compound & space group & functional & computed electronic band gap [eV] \\
\hline
tetragonal ordered LaAu$_2$Ge$_{0.5}$Si$_{1.5}$ & P$\bar{4}$m2 & HSE06 & 0.00 \\
tetragonal NiFeCr & I4mm & r2SCAN & 0.00 \\
Zn4P6ON12 & I-43m & GW (G0W0@r2SCAN) & 5.14 \\
orthorhombic VNiTe$_2$ & Cmce & r2SCAN+rVV10 & 0.00 \\
tetragonal InMoV$_2$ & P4/mmm & r2SCAN & 0.00 \\
triclinic RbSbClF$_3$ & P$\bar{1}$ & r2SCAN & 4.60 \\
monoclinic TaNa$_3$F$_8$ & C2/c & HSE06 & 7.25 \\
SrAlGeF & P4/nmm & HSE06 & 0.00 \\
TlCuScBr6 & C2 & HSE06 & 1.39 \\
tetragonal MnCaGe & P4/nmm & HSE06 & 0.56 \\
rhombohedral AgPF$_6$ & R$\bar{3}$ & r2SCAN & 4.01 \\
cubic PaRhSr$_2$O$_6$ & Fm$\bar{3}$m & HSE06 & 3.93 \\